Computed values

Nb2W3C3N2 [Amm2]
functional: DFT-r2SCAN
energy of formation: -0.6 eV per atom

calcium gallium fluoride (CaGaF5) [No. 15]
functional: r²SCAN+rVV10
energy of formation: -3.5 eV per atom